NiFeO₂ [C2/m], -1% biaxial strain parallel to (100) / revPBE / cell volume per atom: 9.8 A^3/atom